First-principles data

Pt(111)/Pca2_1-Hf0.5Zr0.5O2(111)/Pt(111) junction in short circuit, 6 cation planes thick, ordered alloy, fcc Pt strained to fit the film, abrupt single-domain model, polarization counted from cubic fluorite, with 1 O added for each outermost cation at its top interface, polarized away from the top interface; LDA on r²SCAN+rVV10 geometries (remark: not checked against measurements; an electrode reconstructed); E⊥ in the film (normal to the film plane, negative if opposing P): -3.9 MV/cm